DFT results

| compound | symmetry | system | theory | remark | surface energy [J/m2] |
|---|---|---|---|---|---|
| rhombohedral Co3Ga2Ge2 | R-3m | (01-18) slab, ISPIN = 1 | r2SCAN+rVV10 | - | 1.60 |
| tetragonal ZnIn16Ge7Te32 | I-4 | (1 0 0) slab | r2SCAN | perhaps lowered by a distortion | 0.25 |
| Zr4GaN2 | P63/mmc | (10-13) surface | PBEsol | - | 1.95 |
| tetragonal Tl2CdSnTe4 | I-42m | (1 1 0) slab | r2SCAN+rVV10 | may be polar | 0.55 |